At the GGA-PBEsol level, monoclinic BaAuSi2P3 (space group P2_1/m, #11) shows an energy of formation of -0.5 eV/atom.
According to LDA (VWN), NiIn2 (space group Fm-3m) (+2% biaxial strain in the (001) plane, other dimensions held) has a density of states within about 0.2 eV of the Fermi level of 0.465 states/eV per atom and a mean Fermi velocity of 9.285 10⁵ m/s.
According to LDA, tetragonal Y2ZnGeN4 (space group I-4, #82) has a volume of 14 Å³/atom.
At the r²SCAN level, hexagonal TiMoAl (space group P6_3/mmc, #194) shows a volume of 16 Å³/atom.